Simulation summary

r²SCAN+rVV10 run on P63mc AlN(10-10) on Im-3m Mo(110) (remark: an idealized interface; this method failed its lab check) finished: inverse interface capacitance (electronic and ionic response) = -1.2 m²/F, static EOT adder with relaxed ions = -0.4 Å